Calculated properties

According to BLYP, Zr3Al (Pm-3m) (remark: doubtful: it includes the strain energy of another functional's geometry) has an energy of formation of -0.28 eV/atom.